Calculated properties

PBEsol on HSE06 geometries run on wurtzite aluminum nitride, nearest-neighbor v_N–Be_Al pair, charge +1, spin 1/2, about Cs symmetry, nucleus: Al with 4 N at 1.88 to 1.91 Å, 3.0 Å from the atom with the most spin, mean of 2 alike (remark: the isotropic part lacks core polarization) finished: ²⁷Al isotropic hyperfine coupling constant = 11.2 MHz, b(²⁷Al) = (A∥ − A_iso)/2 = 0.84 MHz
HSE06 run on beta-Si3N4 [P63/m], Tc on Si's site, net spin 1 μB at charge -2 and 0 μB at charge -3, in a metastable form at charge -3 (remark: one charge is never the lowest (negative U)) finished: total mass-weighted distortion ΔQ (-2/-3) = 3.28 amu^½ Å, largest shift in atomic position between the relaxed -2 and -3 charge states = 0.30 angstrom
r²SCAN ΔSCF on r²SCAN+rVV10 geometries run on Mo(110) with half a monolayer of O adsorbed at three-fold hollows in a (2×1) pattern, O atom (in C12H10Co2O6; bonded to C; one of 5 alike) of reacted dicobalt hexacarbonyl tert-butylacetylene (rearranged), coverage 0.55 per nm² (remark: its lab check passed, but had no case like this; other products may be lower) finished: O 1s core-level binding energy (CLBE, Fermi-level reference, aligned to one measured peak) = 532.46 eV
RPBE on rescaled r²SCAN geometries run on tetragonal iridium oxide [P4_2/mnm, No. 136], Ar trapped at a vacancy of Ir, Ar next to 6 O, including the vacancy's formation, Ar taken from Ar gas, removed Ir referred to the pure element (remark: not checked against measurements) finished: E_sol (no ZPE) = 7.50 eV, solution energy E_sol with r²SCAN ZPE = 7.55 eV
HSE06 run on wurtzite gallium nitride, Ta_i, charge +3 finished: radial distance R of the 2 nearest N atoms from Ta = 1.96 angstrom, interatomic distance r(Ta–N) to the 3rd closest N atom = 2.01 angstrom, d(Ta–N) for the 4th nearest N atom = 2.33 angstrom, shortest Ta–Ga interatomic distance = 2.42 angstrom
r²SCAN on HSE06 geometries run on monoclinic ZrO2 [P21/c], Ca on Zr's site next to interstitial H, charge 0, spin 1/2, about C1 symmetry, nucleus: O with 3 Zr at 2.11 to 2.17 Å and 1 O at 2.30 Å, 2.3 Å from the atom with the most spin (remark: this charge is never the stable one) finished: ¹⁷O nuclear quadrupole coupling e²Qq/h = -5.17 MHz, atomic spin population (Voronoi partitioning) = 0.329 electrons
harmonic transition-state theory on optB88-vdW//rev-vdW-DF2 run on MoBr4(a) → MoBr3(a) + Br(a) on Si-terminated t-MoSi2(112) predosed to a coverage of 8.1 Cl atoms/nm², 1.24 nm² cell (remark: the same calculation in rev-vdW-DF2 missed its lab check on clean surfaces' barriers; the layer has a lower arrangement that the search missed; the saddle has no imaginary mode on a rigid slab; the surface itself rearranges; the layer rearranges into a higher form than its reference, and a lower one may exist; may include a further rebuilding of the surface; may be too fast, as any rise to the separated fragments isn't counted) finished: log10 of the reactive sticking coefficient at 300 °C, neglecting site blocking by the layer = -15.6
r²SCAN ΔSCF on r²SCAN+rVV10 geometries run on α-cristobalite SiO2(101) slab with single (Q3) silanols at a coverage of 4.9 nm⁻², C atom (in C10H15Sr; bonded to 3 H and C; one of 5 alike) of reacted Sr(C5Me5)2 (split into C10H15Sr (on O) and C10H16 (with H from the slab, with no bond to the surface)), coverage 0.61 per nm² (remark: not checked against measurements; other products may be lower) finished: core-level C 1s binding-energy shift (relative to C bonded to 3 H and C in gaseous Sr(C5Me5)2) = -0.43 eV, initial-state part of the C 1s shift (relative to C bonded to 3 H and C in gaseous Sr(C5Me5)2) = 0.25 eV, final-state (screening) part of the C 1s shift (relative to C bonded to 3 H and C in gaseous Sr(C5Me5)2) = -0.68 eV